Computed values

AgAlSiSe4 in I-4 by DFT (PBEsol) => elastic Debye temperature 240.5 K
Ti2Rh in I4/mmm, #139 by DFT (PBEsol) => elastic Debye temperature 473.4 K; vs experiment: Ti2Rh (phase not stated): Debye temperature = 478 K (calorimetric)
InGaSe2 in P-1 by DFT (PBEsol) => elastic Debye temperature 150.1 K
Sc4NSe3 in Cmmm, #65 by DFT (PBEsol) => elastic Debye temperature 462.5 K
In2Ga2AsSb3 in Pmm2 by PET-OMat-S (machine-learned potential) => elastic Debye temperature 215.6 K
alpha-MgSO4, at 2.5 GPa by DFT (PBEsol) => elastic Debye temperature 633.4 K
NaAgAl2S2Te2 in C2, #5 by DFT (PBEsol) => elastic Debye temperature 219.6 K
L11 PtPd in R-3m by DFT (r2SCAN) => elastic Debye temperature 255.2 K
AgCuF6 in P312 by hybrid DFT (HSE06) => elastic Debye temperature 416.6 K
Ir2CuZn4 in Cmmm by DFT (PBEsol) => elastic Debye temperature 325.9 K
Ba4CdTe5 in I4/mmm, #139 by DFT (PBEsol) => elastic Debye temperature 167.5 K
In4Bi2SbSe in I-42m, #121 by SevenNet-0 (machine-learned potential) => elastic Debye temperature 117.8 K
Zr2NbVN4 in Pmm2, #25 by DFT (PBEsol) => elastic Debye temperature 675.4 K
TiRuRh2 in P4/mmm, #123 by hybrid DFT (HSE06) => elastic Debye temperature 494.3 K
cotunnite-type SrH2 in Pnma, #62 by DFT (PBEsol) => elastic Debye temperature 372.5 K
Li2RaPbSe4 in I-42m, #121 by HISS => elastic Debye temperature 186.7 K
HfTa3Pt8 in Immm, #71 by MACE-MPA-0 (machine-learned potential) => elastic Debye temperature 257.9 K
MoNiGa in I4mm, #107 by DFT (PBEsol) => elastic Debye temperature 401.6 K
Mg3Hf5ZrN3 in Cm, #8 by PET-OMAD-S (machine-learned potential) => elastic Debye temperature 337.5 K
AgAlSeS in Cc, #9 by MACE-MPA-0 (machine-learned potential) => elastic Debye temperature 231.6 K
NaLa2TaS4O2 in P1 by DFT (PBEsol) => elastic Debye temperature 238.6 K
La3P2O in Immm, #71 by DFT (PBEsol) => elastic Debye temperature 328.3 K
BaCuZnIn in R3m by DFT (PBEsol) => elastic Debye temperature 198.8 K
ScTiIrGa in P4mm, #99 by DFT (PBEsol) => elastic Debye temperature 338.1 K